{"formula": "Mg6Pt5Ag", "sg": "P2/m", "xc": "r2SCAN meta-GGA", "E_f [eV atom⁻¹]": -0.8}
{"formula": "Mn2CoGa", "sg": "F-43m", "xc": "PBEsol+DMFT", "largest paramagnetic-state d-shell local moment at long times [μB]": 3.246, "largest unscreened (instantaneous) d-shell local moment [μB]": 3.477}